Computed values

Within DFT (r2SCAN), the 15 non-hydroxyl O atoms (those within 4 Å of the defect) at interstitial H (charge -1; as a hydroxyl; nearest metals Ga at 2.4 Å, Ga at 2.6 Å, Ga at 2.6 Å, Ga at 2.7 Å and Ga at 2.8 Å) in non-crystalline Ga2O3 (remark: not checked against measurements; a learned potential made the glass; metals trap two of the electrons; includes a lasting rearrangement of the glass; without the cell's charged background, about 0.2 eV higher per unit of positive charge) is found to have a mean O 1s binding energy shift in the initial-state approximation, relative to the same atoms without the defect of -0.01 eV.